SevenNet-l3i5 (machine-learned potential) predicts that neutral antisite aluminum on the antimony sublattice ($\mathrm{Al_{Sb}}$) in AlSb [#216] (32-atom supercell, Al-rich conditions) has a formation energy of 1.2 eV.

PET-MAD-S 1.6 (machine-learned potential) predicts that neutral antisite platinum on the indium sublattice ($\mathrm{Pt_{In}}$) (7-fold site) in In$_7$Pt$_3$ [#229] (40-atom supercell, In-rich conditions) has a formation energy of 2.4 eV.